First-principles data

formula & case & theory & remark & isotropic ¹¹⁵In HFCC [MHz] & principal value of A(¹¹⁵In) with the smallest magnitude [MHz] & middle eigenvalue of the In-115 hyperfine matrix (ordered by magnitude) [MHz] & largest-magnitude principal value of the ¹¹⁵In hyperfine tensor [MHz] \\
\hline
a-InGaZnO$_4$ at a low density of 5.24 g/cm³ & In atom (neighbours O at 2.10, 2.10, 2.16 and 2.60 Å; nearest metal Zn at 2.91 Å; 2.24 Å from the defect) with the most spin in its sphere at an O vacancy (charge +1; the missing O was bonded to 1 In and 2 Zn; nearest metals Zn at 1.7 Å, In at 2.2 Å, Zn at 2.3 Å, Zn at 3.7 Å and In at 4.0 Å) & LAK on r²SCAN geometries & not checked against measurements; a learned potential made the glass; the isotropic part lacks core polarization; this form is never the stable one in HSE06 & 2903 & 2814 & 2816 & 3080 \\